Simulation summary

Ca2Hf7O16 in R-3, interstitial Hf / DD-RSH-CAM / transition level above valence band (+4/+3) 4.28 eV / transition level below conduction band (+4/+3) 2.83 eV / transition level above valence band (+3/+2) 4.81 eV / transition level below conduction band (+3/+2) 2.29 eV / transition level above valence band (+2/0) 5.32 eV / transition level below conduction band (+2/0) 1.78 eV
stannite Cu2HgSnTe4, La-for-Hg substitution / hybrid DFT (HSE06) / transition level above valence band (+1/0) 0.39 eV / transition level below conduction band (+1/0) 0.00 eV